Simulation summary

formula; space group; case; method; remark; result
bixbyite In2O3; Ia-3; Fe on In's site, charge +1, spin 2, on the In site with 6 O at a mean 2.19 Å, about C2 symmetry, nucleus: In with 6 O at 2.12 to 2.39 Å, 3.85 Å from the atom with the most spin, mean of 2 alike; DD-PBE0 on HSE06 geometries; -; "¹¹⁵In nuclear quadrupole coupling constant 250 MHz; site spin magnetisation (Voronoi-cell integration) 0.003 electrons"
beta-Si3N4; -; substitutional Au impurity at the Si site (Au_{Si}), charge -2, spin 1/2, about C1 symmetry, nucleus: Si with 4 N at 1.66 to 1.75 Å, 3.17 Å from the atom with the most spin; HSE06; the isotropic part lacks core polarization; "²⁹Si isotropic hyperfine coupling constant 12.5 MHz; A_dip(²⁹Si) (A∥ = A_iso + 2A_dip) -1.19 MHz"